Compound & Symmetry & System & Functional & Remark & Change in the relaxed work of separation per Re atom (its segregation energy from the crystal to the new surface, negative if it embrittles) [eV] & Relative change in the relaxed work of separation (from the pure crystal's) [%] \\
\hline
metallic rhodium & Fm-3m, No. 225 & cleavage along a (111) plane doped with Re at Rh sites, 4.0 Re atoms/nm² (1 per 4 primitive surface cells), charge-neutral supercell, cleaved between atomic layers 2.19 Å apart & r2SCAN+rVV10 on r2SCAN geometries & the same calculation in r2SCAN missed its lab check; r2SCAN probably overstates the clean faces' magnetism & 0.52 & 6.3 \\